Formula; Space group; System; Method; Remark; Result
perovskite modification of KTaO3; -; (110) film at 0% biaxial strain, space group Pm-3m; DD-PBE0 on r2SCAN+rVV10 geometries; not checked against measurements; calculated band gap 3.8 eV
rhombohedral perovskite LAO; -; titanium at the aluminum position; DFT-HSE06; this method missed its lab check; maximum stable charge state, q_max 1 e
ZnF2 surface with (110) orientation; -; "ligand transfer F* + AlCl(CH3)2 → CH3* + AlFCl(CH3), which hands CH3 to a top Zn atom (originally bonded to 5 F; already with 1 CH3 in place of as many F), surface unit cell of 1.65 nm²"; r2SCAN+rVV10; -; "q_Bader(Zn, reacting atom) at the TS 0.98 e; q_Bader(F, reacting atom) at the TS -0.86 e; q_Bader(Al, reacting atom) at the TS 2.47 e; q_Bader(C, reacting atom) at the TS -0.65 e"
reaction AlH2(acac)* → AlH(acac)* + H* on Al-terminated NiAl(100); -; acac: acetylacetonate; harmonic transition-state theory on r2SCAN+rVV10//rev-vdW-DF2; the same calculation in rev-vdW-DF2 missed its lab check on barriers; "log₁₀(k_−1/s⁻¹), reverse step, per site with θ = 1 for each reacting adsorbate, T = 300 °C 10.3; log10 of the reactive sticking probability at 300 °C 0.0"
4H-silicon carbide; -; magnesium at the silicon position paired with boron at the silicon position, lowest-energy structure taken separately for each charge; DD-r2SCAN; not checked against measurements; "defect relaxation volume in charge state -2 at EF = E_VBM 1.6 Å^3; relaxation volume in charge state -2 with the Fermi level at the conduction band minimum 0.6 Å^3; strain derivative of the defect formation energy, dE_f/dε, for biaxial tension in the (001) plane, q = -2, EF at the VBM 30 meV/%; strain sensitivity of the defect formation energy under [100] uniaxial tensile stress, signed minimum over orientations (q = -2, Fermi level at VBM) -4 meV/%; maximum strain derivative of the defect formation energy over orientations, uniaxial tension along [100], charge state -2, Fermi level at the VBM 20 meV/%"
vapor-phase conversion of WBr5 to W(CH3N(CH3)NH)Br4 by protonolysis with (CH3)2NNH2 (byproduct HBr); -; -; ωB97X-D3(BJ); -; "activation entropy at 298 K and 1 bar relative to the separated reactants on the doublet surface -201.9 J/(mol K); ZPE contribution to ΔH‡ relative to the separated reactants on the doublet surface -7.6 kJ/mol"
adsorbate-free MgO(100); -; ordered monolayer of the alcohol C10H5F17O (R-OH → RO* + H*, R = 1H,1H,2H,2H-perfluorodecyl, H* on a surface anion), 1-molecule cell, 2.84 molecules/nm²; rev-vdW-DF2; "this kind of calculation missed its lab check; protons moved, so the layer isn't quite the equation's product"; height of the monolayer's topmost atom above that of the uncoated surface, excluding hydrogen atoms 12.4 Å
WCl5 adsorbed on hydroxylated wurtzite ZnO(0001), with 5.6 bridging OH per nm²; -; coverage 0.92 per nm², intact; RPBE-D3//r2SCAN+rVV10; "not checked against measurements; the slab has an unscreened polarization field; at best metastable, as a reacted form is lower in r2SCAN+rVV10; a bond of the surface opens"; adsorbate binding energy Eb (more negative = stronger binding) -4.32 eV
SiF3I* → SiF3* + I* on the Si-terminated Mo5Si3(110) surface; -; -; harmonic transition-state theory on RPBE//rev-vdW-DF2; the reactant is unbound in this method, so this means little; "base-10 logarithm of the forward reaction rate constant in s⁻¹ at 200 °C 9.7; base-10 logarithm of the forward reaction rate constant in s⁻¹ at 300 °C 10.2; base-10 logarithm of the forward reaction rate constant in s⁻¹ at 400 °C 10.5"
argutite (germania); -; vacant germanium site paired with antimony at the germanium position, charge -3, atom: O with 2 Ge at 1.75 to 1.76 Å, 2.0 Å from the defect; PBEsol ΔSCF on r2SCAN geometries; such values missed their lab check; O 1s core-electron binding energy shift (ΔCEBE) relative to the pristine lattice -2.53 eV
otherwise H-covered Ge(001)-2×1; -; reaction F* + H* → HF(g) (recombinative desorption) at facing atoms of two dimer rows (Ge-F and Ge-H), 2.56 nm² cell; r2SCAN+rVV10; "this method missed its lab check on barriers; a state with two lone dangling bonds may have a lower, spin-polarized form"; "barrier height 2.20 eV; reverse activation energy from the adsorbed products 0.38 eV; energetic span of the reaction path, desorption included (largest rise from any state to a later one) 2.20 eV"
elementary step *N2H4 → 2 *NH2 on Mo(321) in the presence of 2.7 preadsorbed CH2CHCH2 species per nm²; -; 1.11 nm² surface supercell; r2SCAN+rVV10//rev-vdW-DF2; "not checked against measurements; the layer rearranges into a higher form than its reference, and a lower one may exist"; ΔEr (each adsorbed species calculated separately) -3.52 eV
cubic tantalum nitride; Fm-3m; self-supporting film (orientation (110), thickness 1.09 nm), number of atomic layers N = 7; DFT-r2SCAN; magnetic here, unlike the bulk, perhaps spuriously; "relaxed interlayer distance between layers 1 and 2 from the top 1.409 Å; relaxed interlayer distance between layers 2 and 3 from the top 1.583 Å; relaxed interlayer distance between layers 3 and 4 from the top 1.542 Å"
the gas-phase dissociative electron attachment e⁻ + Se(OiPr)2 → Se(OiPr)⁻ + OiPr; -; -; r2SCAN-D4//ωB97X-D3(BJ); not checked against measurements; reaction threshold energy from thermochemistry at 0 K 0.57 eV
diamond cubic silicon; -; substitutional sulfur atom, charge +1, spin 1/2, about Td symmetry, nucleus: Si with 3 Si at 2.34 Å and 1 S at 2.44 Å, with the most spin, mean of 4 alike; r2SCAN on HSE06 geometries; the isotropic part lacks core polarization; "A_iso(²⁹Si) -36.5 MHz; ²⁹Si dipolar hyperfine coupling T (A∥ = a_iso + 2T) -12.1 MHz"
rutile TiO2(110), clean surface; -; reaction H2S → SH* + H* (dissociative adsorption), surface cell area 1.15 nm²; r2SCAN+rVV10; sensitive to the slab's thickness; "transition-state interatomic distance of the H–O bond made in the reaction 1.34 Å; transition-state interatomic distance of the S–Ti bond made in the reaction 2.58 Å; transition-state interatomic distance of the H–S bond broken in the reaction 1.54 Å; lower bound on the size of the imaginary frequency along the reaction coordinate at the TS 661 cm^-1"